First-principles data

We ran detailed balance with unit sticking on optB88-vdW//rev-vdW-DF2 on CH3I adsorbed on Al/Cu-terminated θ-CuAl2(101) (remark: the same calculation in rev-vdW-DF2 missed its lab check on binding energies) and found that its log10 k_des (s⁻¹) at 200 °C is 10.2, its log10 k_des (s⁻¹) at 300 °C is 10.9 and its log10 k_des (s⁻¹) at 400 °C is 11.4.